Computed values

Calculations on the (010) surface of Bi4PO4Cl (C2/m) (3.9 Å film) with GGA-PBE yield a computed smallest direct gap of 1.241 eV.
With GGA-PBEsol, we obtain for the (110) surface plane of RuCo3Ni2 (Pmmm) (slab thickness = 6.1 Å) a surface energy of 2.43 J/m2.